DFT results

compound; space group; case; method; maximum site-projected spin moment [μ_B]
Cr1 Cu1 O3 S1 Sr2(100) surface; P4/nmm; 7.7 Å film; r2SCAN+rVV10; 2.459